DFT results

Task: estimate the PET-MAD-S 1.6 (machine-learned potential) result for In2GaSb3 (C2/m) (C2/m order) (remark: doubtful).
Answer: energy relative to the Immm ordering -3.163 meV atom⁻¹

Task: estimate the rVV10 result for triclinic C14H10Ga2Cl4O4 (P-1).
Answer: average volume per atom 13.0 Å^3/atom

Task: estimate the DFT (LDA) result for Ti3Cu2In3 (P-62m).
Answer: DOS within ~0.2 eV of E_F 0.922 states/eV per atom and maximum site-projected spin moment 0.000 Bohr magnetons

Task: estimate the hybrid DFT (HSE06) result for hexagonal Ti2ZrRuN4 (P-6m2) (at 9 GPa) (remark: doubtful: the cell isn't fully relaxed).
Answer: calculated band gap 0.00 eV

Task: estimate the PBEsol+D3(BJ) result for monoclinic In2AlTeSe2 (Cm).
Answer: calculated band gap 0.72 eV

Q: What does hybrid DFT (HSE06) give for orthorhombic Be2STe (Pmc21)?
A: The calculated band gap is 2.95 eV.

Q: What does HSE06+D3 give for trigonal TiPt2S3Se3 (P3m1)?
A: The average volume per atom is 20.7 Å^3/atom.

Q: What does DFT (r2SCAN) give for orthorhombic In2GaAlN4 (Amm2) (-1% uniaxial strain along [100])?
A: The strong-absorption edge at α = 10 × 10⁴ cm⁻¹ is 2.831 eV, the reflectivity at 589 nm is 19.44 %, the refractive index at a wavelength of 589 nm is 2.540, the imaginary part of the refractive index at 589 nm is 0.284, the refractive index at a wavelength of 193 nm is 2.426 and the imaginary part of the refractive index at 193 nm is 1.211.

Q: What does DFT (PBEsol) give for rhombohedral Co4Ga3Al (R-3m)?
A: The lowest q = 0 optical phonon frequency ν_opt (minus sign if imaginary) is 137.1 cm⁻¹.

Q: What does SevenNet-0 (machine-learned potential) give for tetragonal HfCoGe2 (P4/nmm)?
A: The ΔE_f is -0.60 eV/atom.

Q: What does PET-MAD-S 1.6 (machine-learned potential) give for orthorhombic HgSiSbAs (I212121)?
A: The lowest q = 0 optical phonon frequency ν_opt (minus sign if imaginary) is 27.21 cm⁻¹.

Task: estimate the hybrid DFT (HSE06) result for Na2AuGaF6 (C2/m).
Answer: calculated band gap 4.38 eV